DFT results

formula; space group; case; method; remark; result; experiment
CdAs2; I4122, tetragonal; -; DFT (r2SCAN); -; calculated E_gap 0.6 eV; band gap 1.0 eV (approximate value, crystalline)
ordered FeTe0.5Se0.5S; Pm, monoclinic; (2,2) superlattice; MACE-MPA-0 (machine-learned potential); -; V/N 16 Å^3/atom; -
ordered In0.5Ga0.5Te; -; nanosheet; PBEsol+D4; doubtful; ionization energy 5.2 eV; -
PbHgTe2; -; nanosheet, parallel-stacked bilayer with Te in the hollow position; r²SCAN+D3(BJ); -; bilayer E_bind per unit area 0.263 J/m2; -